Computed values

BiGa2N3 (P3m1) was studied in PET-OMat-S (machine-learned potential), where its lowest optical phonon frequency at Γ (imaginary shown as negative) equals -25.05 cm⁻¹.

Within LDA, GaAlSb2 (P-4m2) (+1% uniaxial strain along [110]) is found to have a lowest optical phonon frequency at Γ (imaginary shown as negative) of 57.97 cm⁻¹.